First-principles data

lanthanum aluminum oxide [I4/mcm, No. 140], (001) biaxial strain, ε = +3% by DFT (PBE) => lowest optical-branch frequency at the BZ center (negative for an imaginary mode) -95.06 1/cm, average high-frequency dielectric constant 4.710, mean long-wavelength refractive index 2.170, double refraction (n_e − n_o) 0.020 [observed: unstrained LaAlO3 (phase not stated): electronic permittivity 4, refractive index 4.98 (at 299792 nm, at 1 THz)]
δ-AuSn [P63/mmc] by DFT (PBEsol) => lowest optical-branch frequency at the BZ center (negative for an imaginary mode) 53.61 1/cm
BeGa2O4 [P21/m], +3.6% biaxial strain in the (001) plane by GFN1-xTB (tight binding) => lowest optical-branch frequency at the BZ center (negative for an imaginary mode) 80.37 1/cm
TaW2 [Fmmm, No. 69], (001) biaxial strain, ε = -2.4% by DFT (PBE) => lowest optical-branch frequency at the BZ center (negative for an imaginary mode) 108.9 1/cm
Ga5Sc3N8 [P3m1, No. 156] by PET-OMat-S (machine-learned potential) => lowest optical-branch frequency at the BZ center (negative for an imaginary mode) 45.82 1/cm
ScPtSb [F-43m, No. 216], in the ScNiSb lattice by DFT (PBEsol) => lowest optical-branch frequency at the BZ center (negative for an imaginary mode) 206.7 1/cm
Co2GaAl [P4/mmm, No. 123], uniaxial strain ε = +2% along [110] by DFT (PBEsol) => lowest optical-branch frequency at the BZ center (negative for an imaginary mode) 183.7 1/cm
GeSi7 [Amm2, No. 38], under an applied pressure of 3 GPa by Tersoff (force field) => lowest optical-branch frequency at the BZ center (negative for an imaginary mode) 135.8 1/cm